First-principles data

With DFT-PBE, we obtain for vacancy-ordered double perovskite Cs2SnCl6 (remark: doubtful) a hole mass (harmonic mean over directions) of 2.253 m_e.

With DFT (LDA), we obtain for orthorhombic GeTe (shear strain of +6.75% between the [001] and [010] directions) (remark: doubtful) an energy relative to the unstrained cell of 28.50 meV/atom and a shear stress of 4.776 GPa.